First-principles data

Compound, System, Method, Remark, Work function [eV]
SnHfSe₂Te₂, freestanding sheet, r2SCAN, doubtful, 5.62
carbon, freestanding sheet, SCAN, doubtful, 4.23
SnVTiS₆, "freestanding sheet, in-plane ε_xx = ε_yy = +1%", PBEsol, -, 5.89
SnWTe₄, freestanding sheet, PBE, -, 4.70
SnZrSe₄, freestanding sheet, r2SCAN, -, 6.03
HfMoSe2Te2, sheet, PBEsol, doubtful, 5.03
Pd2SeTe, "sheet, on the lattice of Ni2SeTe", HSE06, doubtful: this k-mesh is coarse for a metal, 5.18
iron dichloride, "freestanding sheet, in the unit cell of MgCl₂", PBEsol, -, 5.43
HfTaSe4, "sheet, +1% biaxial strain in its plane", WC, -, 5.06
NbWS4, "sheet, +1.5% biaxial strain in its plane", r2SCAN, -, 6.10
SnHfS₂Se₂, "freestanding sheet, uniaxial strain ε_yy = +1%, y in-plane and ⊥ shortest lattice vector", PBEsol, doubtful, 5.91
MoTaS₄, "freestanding sheet, in-plane ε_xx = ε_yy = -1.6%", optB86b-vdW, -, 6.07
Re₂SSe₃, freestanding sheet, PBE, doubtful, 4.10
HfZrSe2Te2, "sheet, -1% uniaxial strain along a shortest lattice vector", PBE, -, 5.00
TiZrSe₄, freestanding sheet, PBE, -, 5.30
MoReSe3S, sheet, MS2, -, 4.35
Fe₂SeTe, freestanding sheet, PBEsol, doubtful, 4.72
ReWS₄, "freestanding sheet, in-plane uniaxial ε = +2%, ⊥ shortest lattice translation, other dimensions kept constant", r2SCAN, -, 4.54
SnZrSe₂Te₂, freestanding sheet, r2SCAN, doubtful, 5.66
Sn₂HfTe₃S₂Se, "freestanding sheet, in-plane ε_xx = ε_yy = +1%", r2SCAN, -, 5.64
Nb₄Te₃SSe₄, "freestanding sheet, +3.2% uniaxial strain along the shortest lattice vector", r2SCAN, doubtful, 5.05
iron diiodide, "freestanding sheet, in-plane ε_xx = ε_yy = -1.2%", HSE03, doubtful: this k-mesh is coarse for a metal, 5.13
lanthanum(II) bromide, "freestanding sheet, in-plane ε_xx = ε_yy = +2%", PBE, -, 3.93
ReMo₂WSe₈, "freestanding sheet, in the unit cell of WMo₂ReS₈", PBE, -, 3.91
WNCl, freestanding sheet, PBEsol, doubtful, 5.32
Ge₃S₂Te₃Se, "freestanding sheet, in the unit cell of Sn₃S₂Te₃Se", PBEsol, doubtful, 5.60
molybdenum(IV) telluride, "freestanding sheet, uniaxial strain ε_yy = +1.5%, y in-plane and ⊥ shortest lattice vector", r2SCAN, -, 4.62
ZrTiS2Se2, sheet, LDA, -, 5.68
Hf3TiSe4Te4, sheet, LDA, doubtful, 5.12
HfPbTe2Se2, "sheet, on the lattice of HfSnTe2Se2", revPBE, doubtful, 5.30
SnNbS₄, freestanding sheet, PBEsol, -, 5.67
Zr₂TeS₂Se, freestanding sheet, PBEsol, doubtful, 5.19